DFT results

transition-state theory on r2SCAN+rVV10 predicts that the etch step (*N)SiF3 + CHF3(g) → *N(CHF2) + SiF4(g) (CHF3 breaking the last Si-N back bond; once the site has reacted with 2 HF) on amorphous Si3N4 with F and NH surface densities of 4.3 and 4.3 nm⁻², respectively (Si center with bond distances of 1.57, 1.58 and 1.58 Å to F and 1.67 Å to N before reaction, 1.67 Å bond cleaved, 1.16 nm² simulation cell) (remark: this method missed its lab check on barriers; its edge-sharing tetrahedra may be unusually reactive; one patch of a glass that a learned potential made; one site of one small amorphous model; the surface is metastable, as it has a lower form) has a log10 of the reaction rate per free site in s⁻¹ from the gas phase at 1 Torr and 25 °C of -38.7, a log10 of the reaction rate per free site in s⁻¹ from the gas phase at 1 Torr and 250 °C of -21.8, a log10 of the reaction rate per free site in s⁻¹ from the gas phase at 1 Torr and 600 °C of -12.6, a log10 of the rate constant in s⁻¹ for reaction from the adsorbed state at 25 °C of -34.6, a log10 of the rate constant in s⁻¹ for reaction from the adsorbed state at 250 °C of -15.1 and a log10 of the rate constant in s⁻¹ for reaction from the adsorbed state at 600 °C of -4.7.
transition-state theory on rev-vdW-DF2//r2SCAN+rVV10 predicts that the reaction PH3(g) → PH2* + H* (dissociative adsorption; PH2 goes to the Si atom and H to the Ge atom) at the two atoms of one dimer (bare Si and bare Ge) on clean Si0.5Ge0.5(001)-(2×1) strained to Si (−2.0%) (in-plane supercell area 2.36 nm²) (remark: r2SCAN+rVV10 missed its lab check on barriers; one random arrangement of the alloy) has a log10 of the reaction rate per free site in s⁻¹ from the gas at 1 Torr and 400 °C of 3.3, a log10 of the reaction rate per free site in s⁻¹ from the gas at 1 Torr and 600 °C of 3.1, a log10 of the reaction rate per free site in s⁻¹ from the gas at 1 Torr and 800 °C of 3.0, a log10 of the reaction rate per free site in s⁻¹ from the gas at 1 Torr and 1000 °C of 2.9, a log10 of the rate constant in s⁻¹ from the adsorbed state at 400 °C of 6.4 and a log10 of the rate constant in s⁻¹ from the adsorbed state at 600 °C of 7.7.
transition-state theory on HSE06-D3(BJ)//r2SCAN+rVV10 gives the reaction O-SbCl2* + H2S → O-SbCl(SH)* + HCl (co-reactant's ligand exchange; following O-H* + SbCl3 → O-SbCl2* + HCl; the grafted Sb is bonded to one O of the surface) on α-cristobalite SiO2(101) with 4.9 single silanols per nm² (1.63 nm² cell) (remark: r2SCAN+rVV10 missed its lab check on barriers; a higher saddle may lie on the way; the products lie above the transition state) a log10 of the reaction rate per free site in s⁻¹ from the gas at 1 Torr and 100 °C of -1.5, a log10 of the reaction rate per free site in s⁻¹ from the gas at 1 Torr and 200 °C of -0.9, a log10 of the reaction rate per free site in s⁻¹ from the gas at 1 Torr and 300 °C of -0.4, a log10 of the reaction rate per free site in s⁻¹ from the gas at 1 Torr and 400 °C of -0.1, a log10 of the rate constant in s⁻¹ from the adsorbed state at 100 °C of 2.2 and a log10 of the rate constant in s⁻¹ from the adsorbed state at 200 °C of 4.0.
transition-state theory on r2SCAN+rVV10 predicts that the reaction O-Zr(NMe2)3* + H2O → O-Zr(NMe2)2(OH)* + HNMe2 (co-reactant's ligand exchange; following O-H* + Zr(NMe2)4 → O-Zr(NMe2)3* + HNMe2; the grafted Zr is bonded to two O and one OH of the surface) on hydroxylated monoclinic HfO2(001), with 7.6 bridging OH per nm² (1.06 nm² cell) (remark: this method missed its lab check on barriers; a higher saddle may lie on the way; a lower path may exist; the barrier may be largely the molecule's release from another site) has a log10 of the reaction rate per free site (s⁻¹) from the gas phase at 1 Torr and 400 °C of 4.8, a log10 of the rate constant (s⁻¹) for reaction from the adsorbed state at 100 °C of 4.7, a log10 of the rate constant (s⁻¹) for reaction from the adsorbed state at 200 °C of 6.5, a log10 of the rate constant (s⁻¹) for reaction from the adsorbed state at 300 °C of 7.7 and a log10 of the rate constant (s⁻¹) for reaction from the adsorbed state at 400 °C of 8.5.
transition-state theory on r2SCAN+rVV10 predicts that the etch step (*Ge)GeF3 + HCl(g) → *GeH + GeClF3(g) (HCl breaking the last Ge-Ge back bond; once the site has reacted with 2 HF) on Ge(111), with one H on each top Ge atom (1.25 nm² cell) (remark: this method missed its lab check on barriers) has a log10 of the reaction rate per free site in s⁻¹ from the gas phase at 1 Torr and 25 °C of -21.2, a log10 of the reaction rate per free site in s⁻¹ from the gas phase at 1 Torr and 250 °C of -10.7, a log10 of the reaction rate per free site in s⁻¹ from the gas phase at 1 Torr and 600 °C of -5.0, a log10 of the rate constant in s⁻¹ for reaction from the adsorbed state at 25 °C of -16.6, a log10 of the rate constant in s⁻¹ for reaction from the adsorbed state at 250 °C of -4.2 and a log10 of the rate constant in s⁻¹ for reaction from the adsorbed state at 600 °C of 2.5.
transition-state theory on ωB97M-V//r2SCAN+rVV10 predicts that the reaction NH3(g) → NH2* + H* (dissociative adsorption; NH2 goes to the Ga atom and H to the As atom) at two bonded surface atoms (bare Ga and bare As) on clean GaAs(110) (1.35 nm² cell) (remark: r2SCAN+rVV10 missed its lab check on barriers) has a log10 of the reaction rate per free site in s⁻¹ from the gas at 1 Torr and 400 °C of -4.5, a log10 of the reaction rate per free site in s⁻¹ from the gas at 1 Torr and 550 °C of -3.2, a log10 of the reaction rate per free site in s⁻¹ from the gas at 1 Torr and 700 °C of -2.3, a log10 of the rate constant in s⁻¹ from the adsorbed state at 400 °C of -3.0, a log10 of the rate constant in s⁻¹ from the adsorbed state at 550 °C of -0.1 and a log10 of the rate constant in s⁻¹ from the adsorbed state at 700 °C of 2.0.
transition-state theory on RPBE//r2SCAN+rVV10 predicts that the ligand transfer F* + AlCl2(CH3) → Cl* + AlFCl(CH3), which hands Cl to a top Zr atom (originally bonded to 6 F) on β-phase ZrF4(-111) (1.80 nm² slab cell) (remark: r2SCAN+rVV10 missed its lab check on barriers; a higher saddle may lie on the way) has a log10 of the reaction rate per free site (s⁻¹) from the gas at 1 Torr and 350 °C of -3.4.
transition-state theory on r2SCAN+rVV10 predicts that the etch step Cl2(g) → Cl (held as an anion, near the surface but with no covalent bond to it) + Cl (on the site's own Si and its neighbour Si), with the surface's Si-Si (the named bond) parted (the first reaction of Cl2 near the Si-Si dimer bond of (*Si)2(*SiCl)SiCl; biaxially strained by -2%) on Cl-Si(100) surface (2×1, 1 Cl on each dimer atom) (A_cell = 1.14 nm²) (remark: this method missed its lab check on barriers; another bond may react more easily) has a log10 of the reaction rate per free site in s⁻¹ from the gas phase at 1 Torr and 25 °C of -7.4, a log10 of the reaction rate per free site in s⁻¹ from the gas phase at 1 Torr and 250 °C of -3.2, a log10 of the reaction rate per free site in s⁻¹ from the gas phase at 1 Torr and 600 °C of -0.8, a log10 of the rate constant in s⁻¹ for reaction from the adsorbed state at 25 °C of -0.4 and a log10 of the rate constant in s⁻¹ for reaction from the adsorbed state at 250 °C of 4.7.
transition-state theory on HSE06-D3(BJ)//r2SCAN+rVV10 predicts that the reaction Zn(C2H5)2(g) + H* → ZnC2H5* + C2H6(g) (exchange with a surface group; the molecule's C atom bonds to the surface group's H atom, and the rest of the molecule stays on the surface) at a surface N atom on H-covered AlN(000-1) (H on three top atoms in four, 1.00 nm² cell) (remark: not checked against measurements) has a log10 of the reaction rate per free site (s⁻¹) from the gas phase at 1 Torr and 1100 °C of 2.2, a log10 of the reaction rate per free site (s⁻¹) from the gas phase at 1 Torr and 1350 °C of 2.1, a log10 of the reaction rate per free site (s⁻¹) from the gas phase at 1 Torr and 1600 °C of 2.1, a log10 of the rate constant (s⁻¹) for reaction from the adsorbed state at 1100 °C of 9.1, a log10 of the rate constant (s⁻¹) for reaction from the adsorbed state at 1350 °C of 9.7 and a log10 of the rate constant (s⁻¹) for reaction from the adsorbed state at 1600 °C of 10.1.
transition-state theory on HSE06-D3(BJ)//r2SCAN+rVV10 predicts that the etch step (*C)3CH + HCl(g) → (*C)3CCl + H2(g) (HCl replacing H) on diamond(111), with one H on each top C atom (0.88 nm² cell) (remark: r2SCAN+rVV10 missed its lab check on barriers; the saddle may be that of another motion) has a log10 of the reaction rate per free site in s⁻¹ from the gas phase at 1 Torr and 25 °C of -43.3, a log10 of the reaction rate per free site in s⁻¹ from the gas phase at 1 Torr and 250 °C of -22.6, a log10 of the reaction rate per free site in s⁻¹ from the gas phase at 1 Torr and 600 °C of -11.3, a log10 of the rate constant in s⁻¹ for reaction from the adsorbed state at 25 °C of -37.7 and a log10 of the rate constant in s⁻¹ for reaction from the adsorbed state at 250 °C of -16.2.
transition-state theory on HSE06-D3(BJ)//r2SCAN+rVV10 gives the reaction N2H4(g) + C2H5* → N2H3* + C2H6(g) (exchange with a surface group; the molecule's H atom bonds to the surface group's C atom, and the rest of the molecule stays on the surface) at a surface Ga atom on otherwise clean (10-10)-oriented GaN surface (N-H at a neighbouring site, 1.32 nm² periodic surface cell) (remark: not checked against measurements) a log10 of the reaction rate per free site in s⁻¹ from the gas at 1 Torr and 700 °C of 1.7, a log10 of the reaction rate per free site in s⁻¹ from the gas at 1 Torr and 900 °C of 1.7, a log10 of the reaction rate per free site in s⁻¹ from the gas at 1 Torr and 1100 °C of 1.8, a log10 of the rate constant in s⁻¹ from the adsorbed state at 700 °C of 3.5, a log10 of the rate constant in s⁻¹ from the adsorbed state at 900 °C of 5.2 and a log10 of the rate constant in s⁻¹ from the adsorbed state at 1100 °C of 6.5.